Formula, Symmetry, System, Functional, Result
cassiterite (SnO₂), -, -3% strain applied along the [001] axis, PBEsol, total energy per atom referenced to zero strain 11.12 meV per atom; uniaxial normal stress (compression negative) -9.701 GPa
eulytite (Bi₄Si₃O₁₂), -, -0.8% strain applied along the [001] axis, PET-MAD-S 1.6 (machine-learned potential), total energy per atom referenced to zero strain 0.395 meV per atom; uniaxial normal stress (compression negative) -1.078 GPa
MgCsF₃, "Pm3̄m, No. 221", -1.5% strain applied along the [111] axis, MACE-MPA-0 (machine-learned potential), total energy per atom referenced to zero strain 1.200 meV per atom; uniaxial normal stress (compression negative) -1.690 GPa
CdInAlO4, R3m, -2% uniaxial strain along [0001], PBE, total energy per atom referenced to zero strain 2.927 meV per atom; uniaxial normal stress (compression negative) -3.566 GPa
ordered In₀.₈₇₅Ga₀.₁₂₅As, "Pm, No. 6", "(001) biaxial strain, ε = -1.5%", MACE-MPA-0 (machine-learned potential), total energy per atom referenced to zero strain 4.401 meV per atom; average in-plane stress (tensile positive) -1.652 GPa
Mn2SeTe, P2/m, +3% uniaxial strain along [001], PET-OMat-S (machine-learned potential), total energy per atom referenced to zero strain 4.292 meV per atom; uniaxial normal stress (compression negative) 1.946 GPa
ordered CdS₀.₂₅Se₀.₅Te₀.₂₅, "Pmm2, No. 25", -1% strain applied along the [010] axis, Stillinger-Weber (force field), total energy per atom referenced to zero strain 0.623 meV per atom; uniaxial normal stress (compression negative) -0.712 GPa
ordered Sn₀.₂Si₀.₈C, "R3m, No. 160", "(101̄0) biaxial strain, ε = -1%", LDA, total energy per atom referenced to zero strain 3.603 meV per atom; average in-plane stress (tensile positive) -5.106 GPa
CaLu2ZrCu4, R-3m, -1.5% uniaxial strain along [0001], MACE-MPA-0 (machine-learned potential), total energy per atom referenced to zero strain 1.031 meV per atom; uniaxial normal stress (compression negative) -1.123 GPa
MoW₂O₉, "Cmmm, No. 65", -0.75% strain applied along the [010] axis, PET-OMAD-S (machine-learned potential), total energy per atom referenced to zero strain 0.926 meV per atom; uniaxial normal stress (compression negative) -2.603 GPa
MoO₃, -, "freestanding sheet, -1% in-plane biaxial strain", WC, "total energy per atom referenced to zero strain 1.995 meV per atom; average in-plane stress σ2D (+ tensile, − compressive) -1.957 N/m"
Ga₂AsBi, "P4̄m2, No. 115", "(110) biaxial strain, ε = -2.25%", PBE, total energy per atom referenced to zero strain 6.663 meV per atom; average in-plane stress (tensile positive) -1.700 GPa
AlFe, "Pm3̄m, No. 221", "(001) biaxial strain, ε = -1.2%", CHGNet 0.3.0 (machine-learned potential), total energy per atom referenced to zero strain 1.653 meV per atom; average in-plane stress (tensile positive) -1.836 GPa
ordered Sc₀.₆In₀.₂Al₀.₂N, "Cm, No. 8", "+3.6% biaxial strain in (100), no Poisson relaxation", SevenNet-l3i5+D3(BJ) (machine-learned potential), total energy per atom referenced to zero strain 40.51 meV per atom; average in-plane stress (tensile positive) 15.14 GPa
TiAgTl₂F₆, "Fm3̄m, No. 225", "(001) biaxial strain, ε = +0.5%", PET-OMat-S (machine-learned potential), total energy per atom referenced to zero strain 0.130 meV per atom; average in-plane stress (tensile positive) 0.220 GPa
Al₅Ni₂CoPt₂, "C2/m, No. 12", +1.6% strain applied along the [010] axis, PET-OMat-S (machine-learned potential), total energy per atom referenced to zero strain 1.416 meV per atom; uniaxial normal stress (compression negative) 2.121 GPa